{"formula": "rhombohedral C8H12FeK2N12", "sg": "R-3", "xc": "r2SCAN+rVV10 and r2SCAN", "position of the strongest infrared absorption band [cm⁻¹]": 3379, "intensity of the strongest infrared line [km/mol]": 5302, "total intensity of the IR-active modes [km/mol]": 18460, "maximum polar-mode LO frequency ωLO [cm⁻¹]": 3643}
{"formula": "trigonal PdBiTeO6", "sg": "P-31c", "xc": "r2SCAN and HSE06", "position of the strongest infrared absorption band [cm⁻¹]": 446, "intensity of the strongest infrared line [km/mol]": 3097, "total intensity of the IR-active modes [km/mol]": 8085, "maximum polar-mode LO frequency ωLO [cm⁻¹]": 658}
{"formula": "CdS", "sg": "P63mc", "observed": "CdS (wurtzite, P63mc): zone-centre LO phonon = 306 cm⁻¹", "xc": "r2SCAN+rVV10 and r2SCAN", "position of the strongest infrared absorption band [cm⁻¹]": 235, "intensity of the strongest infrared line [km/mol]": 365, "total intensity of the IR-active modes [km/mol]": 552, "maximum polar-mode LO frequency ωLO [cm⁻¹]": 300}
{"formula": "monoclinic CrLa2O6", "sg": "C2/c", "xc": "r2SCAN", "position of the strongest infrared absorption band [cm⁻¹]": 271, "intensity of the strongest infrared line [km/mol]": 1135, "total intensity of the IR-active modes [km/mol]": 7418, "maximum polar-mode LO frequency ωLO [cm⁻¹]": 991}
{"formula": "trigonal CoBiSeO6", "sg": "P-31c", "xc": "r2SCAN+U", "position of the strongest infrared absorption band [cm⁻¹]": 502, "intensity of the strongest infrared line [km/mol]": 3189, "total intensity of the IR-active modes [km/mol]": 7666, "maximum polar-mode LO frequency ωLO [cm⁻¹]": 716}
{"formula": "rhombohedral samarium triformate", "sg": "R3m", "xc": "r2SCAN", "position of the strongest infrared absorption band [cm⁻¹]": 1599, "intensity of the strongest infrared line [km/mol]": 4015, "total intensity of the IR-active modes [km/mol]": 7196, "maximum polar-mode LO frequency ωLO [cm⁻¹]": 3052}
{"formula": "cubic BaF2", "sg": "Fm-3m", "observed": "zone-centre LO phonon = 334 cm⁻¹ (fluorite, far-IR reflectance)", "xc": "r2SCAN", "position of the strongest infrared absorption band [cm⁻¹]": 185, "intensity of the strongest infrared line [km/mol]": 655, "total intensity of the IR-active modes [km/mol]": 655, "maximum polar-mode LO frequency ωLO [cm⁻¹]": 340}
{"formula": "monoclinic TbO2H2Cl", "sg": "P21/m", "xc": "r2SCAN", "position of the strongest infrared absorption band [cm⁻¹]": 3723, "intensity of the strongest infrared line [km/mol]": 614, "total intensity of the IR-active modes [km/mol]": 2846, "maximum polar-mode LO frequency ωLO [cm⁻¹]": 3742}
{"formula": "Sr3NiIrO6", "sg": "R-3c", "xc": "PBEsol+U", "position of the strongest infrared absorption band [cm⁻¹]": 559, "intensity of the strongest infrared line [km/mol]": 1660, "total intensity of the IR-active modes [km/mol]": 6607, "maximum polar-mode LO frequency ωLO [cm⁻¹]": 628}
{"formula": "orthorhombic technetium(III) bromide", "sg": "Pmmn", "xc": "r2SCAN+rVV10 and PBEsol+U", "position of the strongest infrared absorption band [cm⁻¹]": 208, "intensity of the strongest infrared line [km/mol]": 120, "total intensity of the IR-active modes [km/mol]": 214, "maximum polar-mode LO frequency ωLO [cm⁻¹]": 274}
{"formula": "tetragonal ScInP2O8", "sg": "I-4m2", "xc": "r2SCAN", "position of the strongest infrared absorption band [cm⁻¹]": 974, "intensity of the strongest infrared line [km/mol]": 4181, "total intensity of the IR-active modes [km/mol]": 10280, "maximum polar-mode LO frequency ωLO [cm⁻¹]": 1193}
{"formula": "orthorhombic Ba4Mn3O10B", "sg": "Amm2", "xc": "r2SCAN+U and HSE06", "position of the strongest infrared absorption band [cm⁻¹]": 300, "intensity of the strongest infrared line [km/mol]": 2474, "total intensity of the IR-active modes [km/mol]": 18354, "maximum polar-mode LO frequency ωLO [cm⁻¹]": 1323}
{"formula": "6H-perovskite Ru2MgBa3O9", "xc": "r2SCAN and HSE06", "position of the strongest infrared absorption band [cm⁻¹]": 653, "intensity of the strongest infrared line [km/mol]": 2859, "total intensity of the IR-active modes [km/mol]": 12189, "maximum polar-mode LO frequency ωLO [cm⁻¹]": 734}
{"formula": "orthorhombic GaLiCl3", "sg": "Pnma", "xc": "r2SCAN", "position of the strongest infrared absorption band [cm⁻¹]": 198, "intensity of the strongest infrared line [km/mol]": 304, "total intensity of the IR-active modes [km/mol]": 1298, "maximum polar-mode LO frequency ωLO [cm⁻¹]": 367}
{"formula": "triclinic C2H12F6N2O6P2U2", "sg": "P-1", "xc": "r2SCAN+rVV10 and HSE06", "position of the strongest infrared absorption band [cm⁻¹]": 1054, "intensity of the strongest infrared line [km/mol]": 2172, "total intensity of the IR-active modes [km/mol]": 16062, "maximum polar-mode LO frequency ωLO [cm⁻¹]": 3411}
{"formula": "trigonal SrSbAsO6", "sg": "P312", "xc": "r2SCAN", "position of the strongest infrared absorption band [cm⁻¹]": 523, "intensity of the strongest infrared line [km/mol]": 2235, "total intensity of the IR-active modes [km/mol]": 5552, "maximum polar-mode LO frequency ωLO [cm⁻¹]": 728}